Calculated properties

| compound | symmetry | functional | result |
|---|---|---|---|
| B3AlNAsP2 | Pm | r2SCAN meta-GGA | mean distance from P to its 3 nearest neighbours 1.990 Å; mean distance from As to its 3 nearest neighbours 2.028 Å |
| SbP3S6 | Pmc2_1 | r2SCAN+D3(BJ) | mean distance from P to its 3 nearest neighbours 2.243 Å |
| BiNi2SbP2 | P2_1 | r2SCAN meta-GGA | mean distance from P to its 3 nearest neighbours 2.319 Å |